DFT results

B2 NiMn (Pm-3m), Pb substituting for Mn, 1 in 16 by r2SCAN meta-GGA => substitutional energy 1.90 eV
Co3PtNi3 (P63/m) by HSEsol => density of electronic states g(E) within roughly 0.4 eV on either side of the Fermi level 0.391 states/eV per atom, near-EF spin polarization -40.59 %, largest atomic spin magnetic moment 2.223 Bohr magnetons
ZrVCo4 (F-43m), neutral Co-on-V antisite, 24-atom cell by HSE06 hybrid DFT (remark: doubtful: the cells may be in different spin or electronic states, so their differences needn't come from the stated change) => density of electronic states g(E) within roughly 0.4 eV on either side of the Fermi level 0.427 states/eV per atom, near-EF spin polarization 31.12 %, net μ_spin per cell 34.46 Bohr magnetons, largest atomic spin magnetic moment 2.061 Bohr magnetons
Ni5AlSe2 (I4/mmm) by rVV10 => second-order elastic constant C33 65.68 GPa, second-order elastic constant C44 20.22 GPa, isotropic Poisson ratio (VRH) 0.265
Cd2HgSSe2 (P3m1), As(Se) defect (next to 1 Cd and 3 Hg), 1/8 substitution by HSE06 hybrid DFT => calculated E_gap (HOMO-LUMO) 0.000 eV
IrPt8(100) (I4/mmm), 8.3-Å-thick slab by DFT (PBEsol) => γ_surf 2.33 J/m2
HfTiNiSi3 (Amm2) by DFT (PBEsol) => density of electronic states g(E) within roughly 0.2 eV on either side of the Fermi level 0.722 states/eV per atom
ZrOTe (P4/nmm) by mTASK => calculated minimum direct band gap 1.508 eV